DFT results

We ran HISS+SOC on the (100) surface of Ta3Al2 in P4/mbm (6.9 Å film) and found that its work function is 4.34 eV.